DFT results

compound, symmetry, case, functional, "S (300 K, doping 1e+18 cm⁻³) [μV/K]", "S (300 K, doping 1e+19 cm⁻³) [μV/K]", "S (300 K, doping 1e+20 cm⁻³) [μV/K]"
SrIn2P2, "P63/mmc, no. 194", holes, HSE06 + spin-orbit coupling, 331, 151, 43